First-principles data

* Ir(CH2CHCH2)(CO)3(ads) on NH-precovered Ir(111) with a NH areal density of 5.6 × 10^14 cm⁻², 1.61 nm² cell: optB88-vdW//rev-vdW-DF2 (remark: the same calculation in rev-vdW-DF2 missed its lab check on clean surfaces; a bond is so stretched that an adsorbate may be little more than its pieces; a ligand is bound by another atom than usual; the layer rearranges into a higher form than its reference, and a lower one may exist; an adsorbed state may be short-lived; it may split as it lands; the layer has a lower arrangement that the search missed; the search may have missed a lower arrangement of the layer) adsorption energy penalty vs. the clean surface (positive = weaker binding) 1.06 eV
* SiH3SiH2 on Si-terminated Mo3Si(110) with 5.9 I atoms per nm² preadsorbed, 1.35 nm² cell: rev-vdW-DF2 (remark: this method missed its lab check on clean surfaces; an adsorbate has partly split) adsorption energy penalty vs. the clean surface (positive = weaker binding) 1.93 eV
* SiH2I2 on Co/Si-terminated CoSi(100) at an EtCp precoverage of 1.9 per nm², 1.56 nm² cell: optB88-vdW//rev-vdW-DF2 (remark: the same calculation in rev-vdW-DF2 missed its lab check on clean surfaces; it may split as it lands; an adsorbate has partly split; an adsorbed state may be short-lived; the clean surface's cell may differ in width) adsorption energy penalty vs. the clean surface (positive = weaker binding) 0.03 eV
* CO2 adsorbed on the Ru(10-15) surface precovered with 14.8 × 10^14 O atoms/cm², 1.35 nm² cell: RPBE//rev-vdW-DF2 (remark: the same calculation in rev-vdW-DF2 missed its lab check on clean surfaces; the search may have missed a lower arrangement of the layer; it binds differently on the clean surface) adsorption energy penalty vs. the clean surface (positive = weaker binding) 0.59 eV